DFT (PBEsol) predicts that AsCd2Fr4Sb3Zn2 (Imm2) has a mean distance from Sb to its 3 nearest neighbours of 2.711 Å. r2SCAN meta-GGA predicts that Co2Fe7 (P-3m1) has an elastic constant C13 of 110.7 GPa, an elastic constant C33 of 381.0 GPa, an elastic constant C44 of 92.46 GPa, a largest spin moment on one atom of 2.880 μB, a Poisson's ratio (Hill average) of 0.283 and a longitudinal speed of sound in a polycrystal of 6.340 km/s.